First-principles data

## Hf3 N2 O3 in Cmc2$_{1}$
an optimally tuned hybrid (PBE-based, with a spin-orbit correction) results
calculated band gap indirectness (E$_{dir}$ − E$_{g}$) from the optimally tuned hybrid: 0.02 eV